Computed values

| crystal | symmetry | system | method | remark | result |
|---|---|---|---|---|---|
| Ag3TaTe4 | P-43m | interstitial H | r2SCAN, against HSE06's band edges | - | defect's donor level, below the conduction-band bottom 1.38 eV; defect's acceptor level, above the valence-band top 0.77 eV; defect's deepest level, from the nearer band edge 0.77 eV; formation energy of interstitial H⁺ at the valence-band top, from H2 gas 1.46 eV |
| BaSc4Ru2Sn | Cmcm | compare: mixture | RPBE | - | volume in RPBE 25.06 Å³ per atom; formation energy in RPBE -0.534 eV per atom |
| Ag8NbP7N16 | P-4 | - | DD-r2SCANH with spin-orbit coupling | - | calculated band gap 3.19 eV |
| Bi5Ti2Ta15Nb2O54 | P1 | (20-1) slab | r2SCAN meta-GGA | - | surface energy 0.84 J/m2 |
| BaHgSe2 | Pca21 | (001) surface | r2SCAN meta-GGA | - | surface energy 0.34 J/m2 |
| PbSnNb2S4 | P3m1 | (0001) slab | r2SCAN+rVV10 | - | surface energy 0.23 J/m2 |
| Y2Ni7Pt48Zn7 | Fm-3m | (111) surface | r2SCAN meta-GGA | - | adsorption energy of whole H2O in r2SCAN -1.05 eV |
| TaNTe | P4/nmm | - | r2SCAN meta-GGA | - | volume 25.1 Å³/atom |
| La2GaN3 | C2/c | (101) surface | r2SCAN meta-GGA | - | ionization potential 3.37 eV |
| Ta6B4C5 | C2/m | - | r2SCAN meta-GGA | - | formation energy -0.55 eV/atom |
| Cs2RbLuH6 | Fm-3m | - | r2SCAN meta-GGA | - | bulk modulus 17 GPa |
| CdIr2S4 | Fd-3m | H_i defect | the study of a defect (r2SCAN, against HSE06's band edges) | - | defect's formation energy in mid-gap, under the growth that favours it 2.12 eV; formation energy of interstitial H⁺ at the valence-band top 1.05 eV |
| CsTa2WTeSe3S2 | Amm2 | - | r2SCAN meta-GGA | - | magnetic moment 0.00 μB/atom |
| LaRh2Al3 | Cmcm | - | r2SCAN meta-GGA | - | calculated band gap 0.00 eV |
| InPS4 | I-4 | - | the study of doping limits (r2SCAN+rVV10, against HSE06's band edges) | - | p-type doping limit above the valence-band top 0.38 eV; n-type doping limit below the conduction-band bottom 0.97 eV |
| Pt7In16 | Fm-3m | nonmagnetic calculation | r2SCAN meta-GGA | - | density 10.26 g/cm³; cohesive energy 3.94 eV/atom; states at Fermi level 0.389 per eV per atom |
| Sc17Mo3TcO36 | P1 | - | r2SCAN meta-GGA | the magnetic order is undecided | magnetic moment 0.04 μB/atom |
| Ce5Cu2Th2O16 | Fddd | - | r2SCAN+U | - | density 7.69 g/cm³; energy above competing phases 65 meV/atom |
| Zr3Ru2OsB3 | Amm2 | (010) surface | r2SCAN meta-GGA | - | work function 3.65 eV |
| Li2Sn3O7 | P-1 | - | HSE06 hybrid DFT | - | calculated least direct gap 4.03 eV |
| InPO4 | Pmn21 | - | HSE06 hybrid DFT | - | calculated least direct gap 4.87 eV |
| Ba3Ru2O9 | Cmcm | - | HSE06 hybrid DFT | - | calculated band gap 0.93 eV |
| Li2Hf3N4 | R-3m | - | DFT (PBEsol) | - | magnetic moment 0.00 μB/atom |
| CaSi2S5 | Cmce | - | r2SCAN meta-GGA | - | density 2.14 g/cm³; energy above competing phases 26 meV/atom; cohesive energy 4.45 eV/atom |